First-principles data

## clean (100)-oriented TiN surface, N atom (in C9H24HfN3; bonded to 2 C and Hf, and to Ti of the surface; one of 2 alike) of the adsorbed product of the step Hf(NEtMe)4 → Hf(NEtMe)3* + NEtMe*, adsorbed at a surface density of 0.86 × 10¹⁴ per cm²
RPBE ΔSCF on r2SCAN+rVV10 geometries results
remark: its lab check passed, but had no case like this; the product may have lower forms; the hole is probably overscreened in this small cell
nitrogen 1s electron binding energy below the Fermi level after calibration against a single experimental peak: 399.30 eV
N 1s binding energy shift relative to the substrate peak: 2.09 eV